DFT results

## RbK2YV2O8 (space group P-3m1)
HSE results
calculated minimum vertical gap between the valence and conduction bands: 5.11 eV
calculated electronic band gap E$_{g}$ with SOC included: 4.97 eV

## Zr$_{9}$W$_{4}$B (space group No. 194)
r²SCAN results
D(E$_{F}$) with spin-orbit interaction: 0.69 per eV per atom
atomisation energy per atom including spin-orbit effects: 6.32 eV per atom